Computed values

crystal  system  functional  mean distance from N to 2 O neighbours (for the defect's N) [Å]
monoclinic hafnium(IV) oxide  complex formed by substitutional Ti on the Hf site and the N interstitial (Ti_Hf–Nᵢ), charge state +1, C1 symmetry  HSE06 at r²SCAN's lattice  1.424